DFT results

orthorhombic Ra₃SiO (Pnma, #62), La(Ra) center
functional: a hydrogen-like model (on r²SCAN+rVV10's band mass)
remark: a hydrogen-like estimate
lanthanum donor binding energy: 0.01 eV
distance of the deepest charge transition level from the closer band edge: 0.01 eV